Simulation summary

Crystal  Space group  System  Method  Remark  Result
MoHg3O6  P-1  wavelength: 250, thickness: 2000, diameter: 50, bias: 3, gap: HSE06, bands: semilocal  a photodiode's simulation (drift-diffusion, with HSE06's gap and AMSET on r2SCAN's bands)  -  photodiode bandwidth 0.64 GHz; quantum efficiency at 250 nm 100 %; bandwidth-efficiency product 0.64 GHz; saturation current density 42.4 A/cm²
ZrSi2O6  C2/c  wavelength: 248, thickness: 2000, diameter: 50, bias: 3, gap: HSE06, bands: semilocal, hole mobility: 70  a photodiode's simulation (drift-diffusion from r2SCAN and HSE06, with an input set by hand)  with an input set by hand; for evenly absorbed light, since the calculation absorbs none  photodiode bandwidth 0.32 GHz; saturation current density 63.0 A/cm²
ThRu2P2  Pnma  -  a photodiode's simulation (drift-diffusion, with HSE06's gap and AMSET on r2SCAN's bands)  -  photodiode bandwidth 2.47 GHz; bandwidth-efficiency product 2.47 GHz; saturation current density 520.7 A/cm²; quantum efficiency at 670 nm 100 %
MgB9N  R-3m  -  a photodiode's simulation (drift-diffusion, with HSE06's gap and AMSET on r2SCAN's bands)  for evenly absorbed light, since the calculation absorbs none  photodiode bandwidth 9.15 GHz; saturation current density 3778.5 A/cm²
Ba5B4O10F2  C2/c  -  a photodiode's simulation (drift-diffusion, with HSE06's gap and AMSET on r2SCAN's bands)  for evenly absorbed light, since the calculation absorbs none  photodiode bandwidth 0.99 GHz; saturation current density 1195.8 A/cm²
wurtzite-derived Mg2PN3  -  -  a photodiode's simulation (drift-diffusion, with HSE06's gap and AMSET on r2SCAN's bands)  -  photodiode bandwidth 6.50 GHz; bandwidth-efficiency product 1.12 GHz; saturation current density 1707.5 A/cm²; quantum efficiency at 213 nm 17 %
orthorhombic zinc germanium nitride  Pna2_1  wavelength: 355, thickness: 2000, diameter: 50, bias: 3, gap: HSE06, bands: semilocal, shift: 0.12  a photodiode's simulation (drift-diffusion from r2SCAN and HSE06, with an input set by hand)  with an input set by hand  photodiode bandwidth 14.90 GHz; quantum efficiency at 355 nm 98 %; bandwidth-efficiency product 14.58 GHz; saturation current density 1532.5 A/cm²
CaSr4O5  I4/m  wavelength: 193, thickness: 2000, diameter: 50, bias: 3, gap: HSE06, bands: semilocal  a photodiode's simulation (drift-diffusion, with HSE06's gap and AMSET on r2SCAN's bands)  -  photodiode bandwidth 2.79 GHz; quantum efficiency at 193 nm 100 %; bandwidth-efficiency product 2.79 GHz; saturation current density 352.2 A/cm²
NbBa5N5  Pbcm  -  a photodiode's simulation (drift-diffusion, with HSE06's gap and AMSET on r2SCAN's bands)  -  photodiode bandwidth 1.47 GHz; bandwidth-efficiency product 1.47 GHz; saturation current density 152.2 A/cm²; quantum efficiency at 355 nm 100 %
SrPrCuSe3  Pnma  -  a photodiode's simulation (drift-diffusion, with HSE06's gap and AMSET on r2SCAN's bands)  -  photodiode bandwidth 0.98 GHz; bandwidth-efficiency product 0.98 GHz; saturation current density 63.9 A/cm²; quantum efficiency at 355 nm 100 %
CuYSrS3  Pnma  -  a photodiode's simulation (drift-diffusion, with HSE06's gap and AMSET on r2SCAN's bands)  -  photodiode bandwidth 1.37 GHz; bandwidth-efficiency product 1.37 GHz; saturation current density 121.4 A/cm²; quantum efficiency at 355 nm 100 %
HfHg3Se2Cl6  P2_1/c  -  a photodiode's simulation (drift-diffusion, with HSE06's gap and AMSET on r2SCAN's bands)  -  photodiode bandwidth 1.02 GHz; bandwidth-efficiency product 1.02 GHz; saturation current density 135.2 A/cm²; quantum efficiency at 266 nm 100 %